Calculated properties

Compound, Symmetry, Theory, CIELAB lightness, CIELAB a*, Yellowness (b*), "CIE 1976 a,b chroma"
LaPd2Al10 intermetallic, "Fmmm, orthorhombic", r2SCAN, 88, 0.00, 2, 2
Ca2NiCoN2, P42/mnm, r2SCAN, 71, 0.00, 9, 9
ScHfAu2Ga2, P-6m2, r2SCAN, 77, -1, 7, 7
lanthanum nickel antimonide LaNiSb2, "I4/mmm, tetragonal", r2SCAN, 75, -5, 6, 8